DD-PBE0 on HSE06 geometries run on monoclinic HfO₂, interstitial Li (Liᵢ), charge 0, spin 1/2, about C1 symmetry, nucleus: O with 4 Hf at 2.12 to 2.28 Å, 2.13 Å from the atom with the most spin (remark: this charge is never the stable one) finished: ¹⁷O A_iso = -2.08 MHz, A_dip(¹⁷O) (A∥ = A_iso + 2A_dip) = -7.07 MHz, ¹⁷O CQ = -0.60 MHz, site spin magnetisation (Voronoi-cell integration) = 0.088 electrons